the reaction of WCl$_5$ with HI to form WCl$_4$I and HCl in the gas phase was studied in PBE0-D3(BJ)//ωB97X-D3(BJ) (remark: the same calculation in ωB97M-V missed its lab check on transition metals' reaction enthalpies; strong spin-orbit coupling is left out), where its Δ$_r$H(298 K) equals -7.1 kJ mol⁻¹. Within r²SCAN + T-matrix and Boltzmann transport, Sc on Al's site in wurtzite AlN in P63mc (neutral, 1e20 defects/cm³) (remark: this method missed its lab check) is found to have a mean phonon-defect scattering rate at 2 THz (mass perturbation only) of 0.054 ns⁻¹, a mean phonon-defect scattering rate at 3 THz (mass perturbation only) of 0.31 ns⁻¹, a mean phonon-defect scattering rate at 4 THz (mass perturbation only) of 1.2 ns⁻¹, a mean phonon-defect scattering rate at 6 THz (mass perturbation only) of 13 ns⁻¹, a mean phonon-defect scattering rate at 8 THz (mass perturbation only) of 36 ns⁻¹ and a mean phonon-defect scattering rate at 12 THz (mass perturbation only) of 27 ns⁻¹. Within rev-vdW-DF2//r²SCAN+rVV10, trimethylaluminium adsorbed on a full inhibitor layer of bis(dimethylamino)dimethylsilane (bound by SiMe2(NMe2)2 → SiC6H17N2* + ½ H2; 1.9 per nm²) on clean Ru(0001) (in-plane cell area 1.57 nm²) (remark: not checked against measurements) is found to have an adsorption energy for molecular (undissociated) adsorption, negative if favorable of -0.93 eV. Within transition-state theory on rev-vdW-DF2//r²SCAN+rVV10, the reaction [C8H20NSi]* + HfCl4 → Cl* + [C8H20NSi]HfCl3* at a full inhibitor layer of butyl(dimethylamino)dimethylsilane (bound by SiMe2(nBu)(NMe2) → SiC8H20N* + ½ H2; 1.3 per nm²) on clean Cu(111) (cell footprint 1.48 nm², gas pressure set to 10 Pa) (remark: not checked against measurements; the product can fall back, so it assumes a further step that takes 1 s; with estimated vibrations) is found to have a log10 of the site-normalised net rate (s⁻¹) at 150 °C, parallel reactions not considered of -17.8, a log10 of the site-normalised net rate (s⁻¹) at 250 °C, parallel reactions not considered of -16.7 and a log10 of the site-normalised net rate (s⁻¹) at 350 °C, parallel reactions not considered of -16.0. gaseous InCl(OEt) (name: chloro(ethoxo)indium) was studied in ωB97M-V without VV10//ωB97X-D3(BJ) (remark: not checked against measurements), where its static electronic polarizability (α$_{xx}$ + α$_{yy}$ + α$_{zz}$)/3 equals 13.3 Å^3. The reaction Zr* + 4 F* + 3 H(Me2amd)(g) → ZrF(Me2amd)3(g) + 3 HF(g) (Me2amd = N,N'-dimethylacetamidinate) at the added Zr atom (originally bonded to 6 F) on β-ZrF$_4$(100) slab with one ZrF$_4$ unit added (1.54 nm² slab cell) was studied in r²SCAN+rVV10 (remark: this method missed its lab check on which materials etch), where its energy of the overall reaction per atom removed equals 3.45 eV. Within a mean-field microkinetic model on r²SCAN+rVV10//rev-vdW-DF2 (worse than guessing on published processes), thermal ALD of IrAl with alternating doses of Ir(acac)3 (first) and Al(CH$_3$)$_3$ (second) on the (110) face of IrAl terminated by both aluminum and iridium (doses: 10 Pa for 2 s then 100 Pa for 10 s, with 5 s purges, acac: acetylacetonate) (remark: this model missed its lab check; the model has no sink for the precursor's carbon, so any that stays limits growth; the cycles deposit an excess of the co-reactant's metal, with solid C favoured; the co-reactant alone keeps depositing its own metal) is found to have a net Al deposition per ALD cycle at 400 °C of 1.4 atoms/nm² and a net Ir deposition per ALD cycle at 400 °C of 0.00 atoms/nm². Within ωB97M-V//ωB97X-D3(BJ), the reaction of GeCl$_4$ with N$_2$H$_4$ to form GeCl$_3$NHNH$_2$ and HCl in the gas phase is found to have a Δ$_r$H(298 K) of 33.0 kJ mol⁻¹, a reaction Gibbs free energy (T = 100 °C, p = 1 bar) of 31.4 kJ mol⁻¹, a reaction Gibbs free energy (T = 200 °C, p = 1 bar) of 31.1 kJ mol⁻¹, a reaction Gibbs free energy (T = 300 °C, p = 1 bar) of 30.6 kJ mol⁻¹ and a reaction Gibbs free energy (T = 400 °C, p = 1 bar) of 30.0 kJ mol⁻¹. Within r²SCAN with a full core hole, an O atom (neighbours Ga at 1.87 Å (which has 5 O), Ga at 1.88 Å (5 O), In at 2.35 Å (6 O)) in a-In-Ga-O (cation ratio In:Ga = 3:1) (defect-free, melt-quenched sample 1, broadened by 1 eV, energy scale aligned to the experimental peak of ZnO) (remark: such values missed their lab check; a learned potential made the glass) is found to have an O K-edge onset energy (σ = 0.25 Mb) of 532.17 eV, a centre of gravity of the oxygen K-edge X-ray absorption spectrum over 528–548 eV of 538.85 eV, an O K-edge XAS peak position (1st of 4 peaks) of 534.0 eV, an energy of the 2nd of 4 peaks in the O K-edge XANES of 538.0 eV, an O K-edge absorption peak energy (3rd of 4 peaks) of 540.3 eV and an O K-edge XAS peak position (4th of 4 peaks) of 545.1 eV. an unsaturated bond on a Ga atom bonded to three N atoms, close to the interface of SiO$_2$ on the polar faces of Al$_{0.25}$Ga$_{0.75}$N (0.6 Å into the Al0.25Ga0.75N from interface 1, the metal face, (0001), of Al0.25Ga0.75N against SiO2, total charge 0, reaction: among the atoms of Ga• + HF, a step that breaks O-H and forms O-H) was studied in r²SCAN+rVV10 + transition-state theory with a kT/h prefactor (remark: one path at one site in one model; a more direct path may be much lower; more than one step, with one saddle converged; the reactants have a lower arrangement; not checked against measurements), where its log₁₀ of the forward reaction rate (s⁻¹) including zero-point energy at 125 °C equals 2.7 and its log₁₀ of the forward reaction rate (s⁻¹) including zero-point energy at 400 °C equals 7.1. Mg-substituted polar orthorhombic Hf$_{0.5}$Zr$_{0.5}$O$_2$ with Mg on 3.12% of cation sites and 1.56% of the O sites vacant to compensate it ((111) epitaxial film, biaxial strain of -2%, alloy modelled by one Zr$_{16}$Hf$_{15}$MgO$_{63}$ SQS, spatially uniform switching by oxygen transit through the metal planes, via Pbcm) was studied in r²SCAN+rVV10 (remark: this method missed its lab check; real films switch at far lower fields), where its theoretical intrinsic coercivity from the steepest slope of the polarization-reversal path, forward equals 14.7 MV/cm and its backward-switching intrinsic E$_c$, from the steepest gradient of the energy–polarization path equals 15.0 MV/cm. The reaction Si-H* + SiH3Cl → Si-SiH3* + HCl on Si(110) covered by a monolayer of hydrogen (one atom bound to each uppermost Si) (cell footprint 1.25 nm², gas pressure set to 10 Pa) was studied in transition-state theory on rev-vdW-DF2//r²SCAN+rVV10 (remark: this method missed its lab check on sticking probabilities; with estimated vibrations), where its log10 of the site-normalised net rate (s⁻¹) at 150 °C, parallel reactions not considered equals -22.6, its log10 of the site-normalised net rate (s⁻¹) at 250 °C, parallel reactions not considered equals -18.1, its log10 of the site-normalised net rate (s⁻¹) at 350 °C, parallel reactions not considered equals -15.1 and its log10 of the site-normalised net rate (s⁻¹) at 450 °C, parallel reactions not considered equals -12.8. Within PBE0-D3(BJ)//ωB97X-D3(BJ), the splitting of a free AsClBr$_2$ molecule into neutral AsClBr and Br fragments (remark: not checked against measurements) is found to have a BDE at 0 K of 2.59 eV. Within DFT (PBEsol), anatase-phase TiO$_2$ in which 1 Sc and 1 Sb replace Ti atoms in a cell of 8 formula units (most stable of the configurations tested, unstressed) (remark: the same calculation in r2SCAN+rVV10 missed its lab check; these methods wrongly put other TiO2 phases below rutile) is found to have an energy with the rutile phase taken as zero of -15.5 meV per formula unit. Within r²SCAN-D4//ωB97X-D3(BJ), the gas-phase dipolar dissociation e⁻ + La(NH$_2$) → La⁺ + NH$_2$⁻ + e⁻ (remark: not checked against measurements; an atom's spin-orbit lowering may be too small) is found to have a thermochemical threshold at 0 K of 8.83 eV. Within r²SCAN molecular dynamics, one impact of a neutral 25 eV Ar atom on bare Si0.5Ge0.5(100), with buckled dimers (p(2×2)) (incident along the normal, aimed at a point 0.1 Å from the highest atom, which is Ge, on a line that passes 0.09 Å from Ge at the top and 1.84 Å from Ge 1.7 Å below the top, slab at 0 K) (remark: not checked against measurements; a longer run might end differently; one trajectory, not a mean) is found to have a number of the slab's bonds left broken (between the atoms that remain, after relaxing) of 9 and a number of new bonds in the slab (between the atoms that remain, after relaxing) of 15.